Simulation summary

With RPBE ΔSCF on r2SCAN+rVV10 geometries, we obtain for a surface Ta atom (bonded to 5 N and H, and to C of the adsorbate; 0.7 Å below the adsorbate-free surface's top heavy atom; one of 2 alike) beside intact adsorbed AlMe3 on clean, distorted cubic TaN(100) surface (coverage 0.65 × 10¹⁴ cm⁻²) (remark: its lab check passed, but had no case like this; the thin slab distorts; the surface is metastable, as it has a lower form; the slab is probably too thin, so it may be 0.4 eV off; its calibration, in a metal, may not carry over) an E_B(Ta 4f7/2) (E_F = 0, calibrated to one experimental line) of 23.80 eV.